Simulation summary

## Rb3Sc8S12 in C2/m
DFT (r2SCAN) results
density: 3.34 g/cm³
energy above competing phases: 12 meV/atom
cohesive energy: 5.13 eV/atom
states at Fermi level: 0.28 per eV per atom

## NaNi2InTe2 in P63/mmc
DFT (r2SCAN) results
density: 6.54 g/cm³
energy above competing phases: 99 meV/atom
cohesive energy: 3.29 eV/atom
states at Fermi level: 0.63 per eV per atom

## PdSiSe in Pca21
r2SCAN+rVV10 results
density: 6.69 g/cm³
energy above competing phases: 119 meV/atom
cohesive energy: 4.47 eV/atom

## ZrAs2O5 in P-1
r2SCAN+rVV10 results
density: 4.71 g/cm³
energy above competing phases: 43 meV/atom
cohesive energy: 5.49 eV/atom

## fergusonite-type NdTaO4
r2SCAN0 results
density: 8.22 g/cm³
energy above competing phases: -65 meV/atom

## BiScO3 in R3c
DFT (r2SCAN) results
density: 7.27 g/cm³
energy above competing phases: 27 meV/atom
cohesive energy: 5.51 eV/atom

## Ni2AlSe4 in P-3m1
r2SCAN+rVV10 results
density: 5.65 g/cm³
energy above competing phases: 58 meV/atom
cohesive energy: 4.02 eV/atom
states at Fermi level: 0.26 per eV per atom

## Ni9CdInSnN3 in R3m
DFT (r2SCAN) results
density: 8.73 g/cm³
energy above competing phases: 161 meV/atom
cohesive energy: 4.15 eV/atom
states at Fermi level: 0.38 per eV per atom

## VNiB3 in Cmcm
DFT (r2SCAN) results
density: 6.02 g/cm³
energy above competing phases: -3 meV/atom
cohesive energy: 6.15 eV/atom
states at Fermi level: 0.37 per eV per atom

## Mo9Pd2Pt in C2/m
DFT (PBEsol) results
density: 11.58 g/cm³
energy above competing phases: 81 meV/atom
states at Fermi level: 0.65 per eV per atom

## AlBN2 in Pna21
DFT (r2SCAN) results
density: 3.43 g/cm³
energy above competing phases: 237 meV/atom
cohesive energy: 6.11 eV/atom

## MgTaNb2 in P4/nmm
r2SCAN+rVV10 results
density: 8.62 g/cm³
energy above competing phases: 133 meV/atom
cohesive energy: 5.79 eV/atom
states at Fermi level: 1.05 per eV per atom

## Ni3Cu6Ag2Au2Al6 in I4/mmm
DFT (r2SCAN) results
density: 8.80 g/cm³
energy above competing phases: 29 meV/atom
cohesive energy: 4.09 eV/atom
states at Fermi level: 0.30 per eV per atom

## BaSr(O2)2 in C2/m
r2SCAN+rVV10 results
density: 5.32 g/cm³
energy above competing phases: 9 meV/atom
cohesive energy: 4.73 eV/atom

## Os3Sb2S4 in P21/c
r2SCAN+rVV10 results
density: 9.71 g/cm³
energy above competing phases: 207 meV/atom
cohesive energy: 5.05 eV/atom

## Mo2Al3Si in P3112
DFT (r2SCAN) results
density: 5.69 g/cm³
cohesive energy: 4.75 eV/atom
states at Fermi level: 0.348 per eV per atom